{"formula": "amorphous In-Ga oxide (In:Ga = 1:1)", "case": "In atom (neighbours O at 2.07, 2.19, 2.22 and 2.60 Å; nearest metal Ga at 2.89 Å; 3.34 Å from the defect) with the most spin in its sphere at an O vacancy holding one H (charge 0; as H on metal; the missing O was bonded to 3 In; nearest metals In at 1.9 Å, In at 2.1 Å, Ga at 3.2 Å, In at 3.3 Å and In at 3.5 Å)", "xc": "LAK on r2SCAN geometries", "remark": "not checked against measurements; a learned potential made the glass; it may ionize in a larger cell; the isotropic part lacks core polarization; this form is never the stable one in HSE06", "¹¹⁵In isotropic hyperfine coupling constant [MHz]": 8032, "A_min(¹¹⁵In) (hyperfine principal value of smallest magnitude) [MHz]": 7956, "¹¹⁵In hyperfine coupling tensor principal component (intermediate in magnitude) [MHz]": 7956, "principal value of A(¹¹⁵In) with the largest magnitude [MHz]": 8183}
{"formula": "amorphous 5:1:6 indium-gallium-zinc oxide", "case": "In atom (neighbours O at 2.04, 2.05, 2.16, 2.33, 2.40 and 2.56 Å; nearest metal Ga at 2.96 Å; 2.49 Å from the defect) at interstitial H (charge 0; as H on metal; nearest metals Zn at 1.7 Å, In at 2.3 Å, In at 2.5 Å, In at 3.1 Å and Zn at 3.2 Å)", "xc": "LAK on r2SCAN geometries", "remark": "a learned potential made the glass; the structure isn't a minimum in HSE06; the isotropic part lacks core polarization; this form is never the stable one in HSE06", "¹¹⁵In isotropic hyperfine coupling constant [MHz]": -71.3, "A_min(¹¹⁵In) (hyperfine principal value of smallest magnitude) [MHz]": -70.0, "¹¹⁵In hyperfine coupling tensor principal component (intermediate in magnitude) [MHz]": -71.1, "principal value of A(¹¹⁵In) with the largest magnitude [MHz]": -72.8}
{"formula": "amorphous InGaZnO4 of low density (5.53 g/cm³)", "case": "In atom (neighbours O at 2.17, 2.17, 2.20, 2.22, 2.29 and 2.31 Å; nearest metal Zn at 3.04 Å; 4.66 Å from the defect) at an O vacancy (charge +1; the missing O was bonded to 1 Ga and 2 Zn; nearest metals Ga at 1.6 Å, Zn at 1.9 Å, Ga at 3.0 Å, Zn at 3.2 Å and Ga at 3.7 Å)", "xc": "HSE06 on r2SCAN geometries", "remark": "not checked against measurements; a learned potential made the glass; this method's Ga and In couplings were 30 to 70% too small in two measured radicals; the isotropic part lacks core polarization; this form is never the stable one in HSE06", "¹¹⁵In isotropic hyperfine coupling constant [MHz]": 34.8, "A_min(¹¹⁵In) (hyperfine principal value of smallest magnitude) [MHz]": 34.1, "¹¹⁵In hyperfine coupling tensor principal component (intermediate in magnitude) [MHz]": 34.5, "principal value of A(¹¹⁵In) with the largest magnitude [MHz]": 35.8}
{"formula": "amorphous In-Ga-Zn oxide (In:Ga:Zn = 1:3:6)", "case": "In atom (neighbours O at 2.03, 2.06, 2.09 and 2.14 Å; nearest metal Zn at 3.19 Å; 5.13 Å from the defect) at an O vacancy (charge +1; the missing O was bonded to 4 Zn; nearest metals Zn at 1.9 Å, Zn at 2.0 Å, Zn at 2.3 Å, Zn at 2.5 Å and Zn at 2.6 Å)", "xc": "LAK on r2SCAN geometries", "remark": "not checked against measurements; a learned potential made the glass; it may ionize in a larger cell; the isotropic part lacks core polarization; this form is never the stable one in HSE06", "¹¹⁵In isotropic hyperfine coupling constant [MHz]": 147, "A_min(¹¹⁵In) (hyperfine principal value of smallest magnitude) [MHz]": 146, "¹¹⁵In hyperfine coupling tensor principal component (intermediate in magnitude) [MHz]": 147, "principal value of A(¹¹⁵In) with the largest magnitude [MHz]": 149}
{"formula": "amorphous In-Ga-Zn oxide (In:Ga:Zn = 2:3:1)", "case": "In atom (neighbours O at 2.09, 2.13, 2.15, 2.24, 2.26 and 2.31 Å; nearest metal In at 3.25 Å; 3.88 Å from the defect) at an O vacancy (charge +1; the missing O was bonded to 1 In, 1 Ga and 1 Zn; nearest metals Ga at 1.7 Å, Zn at 2.0 Å, In at 2.1 Å, In at 3.2 Å and Zn at 3.5 Å)", "xc": "LAK on r2SCAN geometries", "remark": "not checked against measurements; a learned potential made the glass; the isotropic part lacks core polarization; this form is never the stable one in HSE06", "¹¹⁵In isotropic hyperfine coupling constant [MHz]": 49.4, "A_min(¹¹⁵In) (hyperfine principal value of smallest magnitude) [MHz]": 47.1, "¹¹⁵In hyperfine coupling tensor principal component (intermediate in magnitude) [MHz]": 47.3, "principal value of A(¹¹⁵In) with the largest magnitude [MHz]": 53.7}
{"formula": "amorphous In-Ga-Zn oxide (In:Ga:Zn = 1:1:2)", "case": "In atom (neighbours O at 2.03, 2.06, 2.13 and 2.14 Å; nearest metal Zn at 3.12 Å; 2.73 Å from the defect) at an O vacancy (charge +1; the missing O was bonded to 3 In and 1 Zn; nearest metals Zn at 1.9 Å, In at 2.1 Å, In at 2.4 Å, In at 2.7 Å and Zn at 3.6 Å)", "xc": "DFT (r2SCAN)", "remark": "not checked against measurements; a learned potential made the glass; it may ionize in a larger cell; this method's Ga and In couplings were 30 to 70% too small in two measured radicals; the isotropic part lacks core polarization; this form is never the stable one in HSE06", "¹¹⁵In isotropic hyperfine coupling constant [MHz]": 161, "A_min(¹¹⁵In) (hyperfine principal value of smallest magnitude) [MHz]": 160, "¹¹⁵In hyperfine coupling tensor principal component (intermediate in magnitude) [MHz]": 161, "principal value of A(¹¹⁵In) with the largest magnitude [MHz]": 163}
{"formula": "amorphous In-Ga oxide (In:Ga = 1:5)", "case": "In atom (neighbours O at 2.00, 2.08, 2.08, 2.09 and 2.64 Å; nearest metal Ga at 3.10 Å; 6.16 Å from the defect) at an O vacancy (charge +1; the missing O was bonded to 3 Ga; nearest metals Ga at 1.7 Å, Ga at 2.7 Å, Ga at 2.7 Å, Ga at 3.2 Å and Ga at 3.3 Å)", "xc": "LAK on r2SCAN geometries", "remark": "not checked against measurements; a learned potential made the glass; the isotropic part lacks core polarization; this form is never the stable one in HSE06", "¹¹⁵In isotropic hyperfine coupling constant [MHz]": 28.4, "A_min(¹¹⁵In) (hyperfine principal value of smallest magnitude) [MHz]": 28.2, "¹¹⁵In hyperfine coupling tensor principal component (intermediate in magnitude) [MHz]": 28.5, "principal value of A(¹¹⁵In) with the largest magnitude [MHz]": 28.7}
{"formula": "amorphous In-Ga mixed oxide with a molar In-to-Ga ratio of 3:1", "case": "In atom (neighbours O at 2.06, 2.08, 2.08 and 2.17 Å; nearest metal Ga at 3.15 Å; 2.14 Å from the defect) with the most spin in its sphere at an O vacancy (charge +1; the missing O was bonded to 3 In; nearest metals In at 2.1 Å, In at 2.3 Å, In at 2.4 Å, In at 2.8 Å and Ga at 3.7 Å)", "xc": "LAK on r2SCAN geometries", "remark": "not checked against measurements; a learned potential made the glass; it may ionize in a larger cell; the isotropic part lacks core polarization; this form is never the stable one in HSE06", "¹¹⁵In isotropic hyperfine coupling constant [MHz]": 1227, "A_min(¹¹⁵In) (hyperfine principal value of smallest magnitude) [MHz]": 1182, "¹¹⁵In hyperfine coupling tensor principal component (intermediate in magnitude) [MHz]": 1183, "principal value of A(¹¹⁵In) with the largest magnitude [MHz]": 1317}